{"compound": "trigonal Lu2SnI2", "space_group": "P-3m1, no. 164", "method": "optB86b-vdW", "mass per unit volume [g/cm3]": 7.23, "signed distance to the hull of all other phases (positive above) [meV/atom]": 30, "electronic DOS g(EF) [per eV per atom]": 0.17}
{"compound": "elpasolite Rb2NaBiF6", "method": "DFT-r2SCAN", "mass per unit volume [g/cm3]": 4.73, "signed distance to the hull of all other phases (positive above) [meV/atom]": 16, "cohesive energy Ec [eV/atom]": 3.85}
{"compound": "tetragonal Cu6TaVSe8", "space_group": "P-4m2, no. 115", "method": "DFT-r2SCAN", "mass per unit volume [g/cm3]": 5.81, "signed distance to the hull of all other phases (positive above) [meV/atom]": 0, "cohesive energy Ec [eV/atom]": 4.10}
{"compound": "tetragonal K2Sr2Hg", "space_group": "I4/mmm, no. 139", "method": "DFT-r2SCAN", "mass per unit volume [g/cm3]": 2.99, "cohesive energy Ec [eV/atom]": 1.35, "electronic DOS g(EF) [per eV per atom]": 0.723}
{"compound": "monoclinic NaSbTe2", "space_group": "C2/c, no. 15", "method": "DFT-r2SCAN", "mass per unit volume [g/cm3]": 4.97, "signed distance to the hull of all other phases (positive above) [meV/atom]": -30, "cohesive energy Ec [eV/atom]": 2.58, "experimental value": "NaSbTe2 (cubic, Fm-3m): density = 5.24 g/cm³ (calculated from lattice parameters; quenched, metastable)"}
{"compound": "orthorhombic Sr2ZnP2", "space_group": "Pmmn, no. 59", "method": "DFT-r2SCAN", "mass per unit volume [g/cm3]": 3.98, "signed distance to the hull of all other phases (positive above) [meV/atom]": -57, "cohesive energy Ec [eV/atom]": 3.48}
{"compound": "tetragonal PdCu4Al2", "space_group": "I4/mmm, no. 139", "method": "DFT-PBEsol", "mass per unit volume [g/cm3]": 7.85, "electronic DOS g(EF) [per eV per atom]": 0.31}
{"compound": "hexagonal zirconium monophosphide", "space_group": "P6_3/mmc, no. 194", "method": "DFT-r2SCAN", "mass per unit volume [g/cm3]": 5.29, "cohesive energy Ec [eV/atom]": 5.99, "electronic DOS g(EF) [per eV per atom]": 0.516, "experimental value": "ZrP (α, Fm-3m): density = 5.43 g/cm³ (X-ray)"}
{"compound": "tetragonal Ca2PdH4", "space_group": "I4/mmm, no. 139", "method": "DFT-r2SCAN", "mass per unit volume [g/cm3]": 3.65, "signed distance to the hull of all other phases (positive above) [meV/atom]": 4}
{"compound": "triclinic LiWO2(PO4)", "space_group": "P1, no. 1", "method": "DFT-r2SCAN", "mass per unit volume [g/cm3]": 5.46, "signed distance to the hull of all other phases (positive above) [meV/atom]": 110, "cohesive energy Ec [eV/atom]": 5.62}
{"compound": "SnBr2", "space_group": "Pnma", "method": "r2SCAN+rVV10", "mass per unit volume [g/cm3]": 5.00, "signed distance to the hull of all other phases (positive above) [meV/atom]": 7, "cohesive energy Ec [eV/atom]": 2.97, "experimental value": "density = 4.923 g/cm³, cohesive energy = 2.71 eV per atom (heats of formation)"}
{"compound": "monoclinic silver tantalate", "space_group": "C2/c, no. 15", "method": "DFT-r2SCAN", "mass per unit volume [g/cm3]": 7.72, "cohesive energy Ec [eV/atom]": 6.05, "experimental value": "AgTaO3 (perovskite type): density = 9.244 g/cm³ (X-ray cell volume)"}
{"compound": "Ba2Au2Pb", "space_group": "P4/mbm", "method": "DFT-r2SCAN", "mass per unit volume [g/cm3]": 9.08, "signed distance to the hull of all other phases (positive above) [meV/atom]": 55, "cohesive energy Ec [eV/atom]": 3.50, "electronic DOS g(EF) [per eV per atom]": 0.50}
{"compound": "cubic rubidium hexaboride", "space_group": "Pm-3m, no. 221", "method": "DFT-r2SCAN", "mass per unit volume [g/cm3]": 3.23, "signed distance to the hull of all other phases (positive above) [meV/atom]": -9, "cohesive energy Ec [eV/atom]": 5.42, "electronic DOS g(EF) [per eV per atom]": 0.19}
{"compound": "L12 HfAl3", "space_group": "Pm-3m", "method": "DFT-r2SCAN", "mass per unit volume [g/cm3]": 6.43, "signed distance to the hull of all other phases (positive above) [meV/atom]": 30, "cohesive energy Ec [eV/atom]": 4.69, "electronic DOS g(EF) [per eV per atom]": 0.41, "experimental value": "HfAl3 (I4/mmm): density = 6.31 g/cm³ (X-ray)"}
{"compound": "tetragonal barium iron arsenide", "space_group": "I4/mmm, no. 139", "method": "DFT-r2SCAN", "mass per unit volume [g/cm3]": 6.15, "signed distance to the hull of all other phases (positive above) [meV/atom]": -90, "cohesive energy Ec [eV/atom]": 4.11}
{"compound": "UB2O6", "space_group": "C2", "method": "r2SCAN+rVV10", "mass per unit volume [g/cm3]": 5.25, "signed distance to the hull of all other phases (positive above) [meV/atom]": -12, "cohesive energy Ec [eV/atom]": 6.85, "experimental value": "UB2O6 (C2/c): density = 5.1 g/cm³ (calculated from X-ray cell, X-ray diffraction)"}
{"compound": "tetragonal Rb4PdS", "space_group": "I4_1/amd, no. 141", "method": "r2SCAN+rVV10", "mass per unit volume [g/cm3]": 3.32, "signed distance to the hull of all other phases (positive above) [meV/atom]": 80, "cohesive energy Ec [eV/atom]": 2.34}
{"compound": "BeV2O6", "space_group": "C2", "method": "DFT-r2SCAN", "mass per unit volume [g/cm3]": 3.26, "signed distance to the hull of all other phases (positive above) [meV/atom]": 32, "cohesive energy Ec [eV/atom]": 5.91}
{"compound": "rhombohedral ScAl3(BO3)4", "space_group": "R32, no. 155", "method": "DFT-r2SCAN", "mass per unit volume [g/cm3]": 3.44, "signed distance to the hull of all other phases (positive above) [meV/atom]": 9, "cohesive energy Ec [eV/atom]": 6.69}
{"compound": "cubic dinickel silicide", "space_group": "Fm-3m, no. 225", "method": "DFT-r2SCAN", "mass per unit volume [g/cm3]": 6.63, "signed distance to the hull of all other phases (positive above) [meV/atom]": 148, "cohesive energy Ec [eV/atom]": 5.04, "electronic DOS g(EF) [per eV per atom]": 0.81, "experimental value": "Ni2Si (Pnma): density = 7.2 g/cm³ (290 K)"}
{"compound": "Ti2TcB2", "space_group": "P4/mbm", "method": "DFT-r2SCAN", "mass per unit volume [g/cm3]": 6.46, "signed distance to the hull of all other phases (positive above) [meV/atom]": -37, "cohesive energy Ec [eV/atom]": 6.52, "electronic DOS g(EF) [per eV per atom]": 0.22}
{"compound": "rhombohedral Zn3BeTe4", "space_group": "R3m, no. 160", "method": "r2SCAN+rVV10", "mass per unit volume [g/cm3]": 5.56, "signed distance to the hull of all other phases (positive above) [meV/atom]": 20, "cohesive energy Ec [eV/atom]": 2.86}
{"compound": "tetragonal NiAuZn", "space_group": "P4mm, no. 99", "method": "DFT-r2SCAN", "mass per unit volume [g/cm3]": 13.02, "cohesive energy Ec [eV/atom]": 3.32, "electronic DOS g(EF) [per eV per atom]": 0.38}